First-principles data

Task: estimate the r2SCAN+SOC result for Sb-site Sn (site 5 of 7) in Ga5In2Sb7 [P1] (substituted fraction x = 1/14).
Answer: substitution energy E_sub 0.66 eV

Q: What does SOGGA give for Hf-site W in Ge2HfNbNi [C2/m] (substituted fraction x = 1/6) (remark: doubtful: it includes the strain energy of another functional's geometry)?
A: The substitution energy E_sub is 2.40 eV.

Task: estimate the HSE06 result for Ta-site Ir in rhombohedral double perovskite Ba2BiO6Ta (substituted fraction x = 1/4).
Answer: substitution energy E_sub 8.75 eV

Task: estimate the r2SCAN result for In-site Mg in InN4ScY2 [C2/m] (substituted fraction x = 1/4).
Answer: substitution energy E_sub -0.57 eV